| Formula | Space group | Method | Vibrational free energy at 50 K [meV per atom] | Vibrational free energy at 100 K [meV per atom] | Vibrational free energy at 200 K [meV per atom] | Vibrational free energy at 298 K [meV per atom] | Vibrational free energy at 600 K [meV per atom] | Vibrational free energy at 1000 K [meV per atom] |
|---|---|---|---|---|---|---|---|---|
| TaAgO₂F₂ | No. 11 | DFT-r2SCAN | 53 | 49 | 33 | 8 | -106 | -314 |
| double perovskite WMnCa₂O₆ | - | r²SCAN+U | 62 | 60 | 51 | 34 | -57 | -232 |